HfTaSi3C5 in Cm | SevenNet-l3i5 (machine-learned potential) | K0 168 GPa